{"formula": "SrAgZnSi2", "sg": "I-4m2", "xc": "HSE12s", "c33 [GPa]": 141.3, "c44 [GPa]": 61.75, "Poisson's ratio νH in the Hill approximation": 0.200, "polycrystalline longitudinal sound velocity [km/s]": 5.123, "aggregate shear-wave velocity VS [km/s]": 3.139, "Debye temperature from elastic wave velocities [K]": 380.8}
{"formula": "Cs-Zn-Bi compound CsZn4Bi3", "sg": "P4/mmm, no. 123", "xc": "DFT-PBEsol", "c33 [GPa]": 25.48, "c44 [GPa]": 4.73, "Poisson's ratio νH in the Hill approximation": 0.403, "polycrystalline longitudinal sound velocity [km/s]": 2.056, "aggregate shear-wave velocity VS [km/s]": 0.829, "Debye temperature from elastic wave velocities [K]": 91.25}
{"formula": "Mo-Pd-Au compound MoPd2Au2", "sg": "P-3m1, no. 164", "xc": "DFT-PBEsol", "c33 [GPa]": 276.7, "c44 [GPa]": 34.28, "Poisson's ratio νH in the Hill approximation": 0.407, "polycrystalline longitudinal sound velocity [km/s]": 4.079, "aggregate shear-wave velocity VS [km/s]": 1.615, "Debye temperature from elastic wave velocities [K]": 217.7}
{"formula": "Sr-Pt-In compound SrPt3In2", "sg": "P6/mmm, no. 191", "xc": "HISS", "c33 [GPa]": 284.3, "c44 [GPa]": 54.24, "Poisson's ratio νH in the Hill approximation": 0.283, "polycrystalline longitudinal sound velocity [km/s]": 4.094, "aggregate shear-wave velocity VS [km/s]": 2.253, "Debye temperature from elastic wave velocities [K]": 271.9}
{"formula": "cobalt hafnium silicide (Co2HfSi2)", "sg": "I4/mmm, no. 139", "xc": "DFT-PBEsol", "c33 [GPa]": 356.6, "c44 [GPa]": 120.5, "Poisson's ratio νH in the Hill approximation": 0.267, "polycrystalline longitudinal sound velocity [km/s]": 6.308, "aggregate shear-wave velocity VS [km/s]": 3.559, "Debye temperature from elastic wave velocities [K]": 501.8}
{"formula": "magnesium hafnium fluoride (MgHfF6)", "sg": "R-3, no. 148", "xc": "DFT-PBEsol", "c33 [GPa]": 91.02, "c44 [GPa]": 58.87, "Poisson's ratio νH in the Hill approximation": 0.235, "polycrystalline longitudinal sound velocity [km/s]": 5.019, "aggregate shear-wave velocity VS [km/s]": 2.954, "Debye temperature from elastic wave velocities [K]": 388.5}
{"formula": "Ba-Sr-Ga compound Ba2SrGa2", "sg": "P-3m1, no. 164", "xc": "DFT-PBEsol", "c33 [GPa]": 31.84, "c44 [GPa]": 11.50, "Drude plasma energy ħω_p averaged over directions [eV]": 2.403, "intraband plasma frequency ωp (E ∥ ab) [eV]": 2.343, "ħω_p,c [eV]": 2.520, "⟨ρλ⟩ (orientational average) [10⁻¹⁶ Ω m²]": 28.75}
{"formula": "Ba-Pt-Zn compound BaPt2Zn3", "sg": "P6/mmm, no. 191", "xc": "DFT-PBEsol", "c33 [GPa]": 188.9, "c44 [GPa]": 41.06, "Drude plasma energy ħω_p averaged over directions [eV]": 5.252, "intraband plasma frequency ωp (E ∥ ab) [eV]": 4.228, "ħω_p,c [eV]": 6.855, "⟨ρλ⟩ (orientational average) [10⁻¹⁶ Ω m²]": 13.91}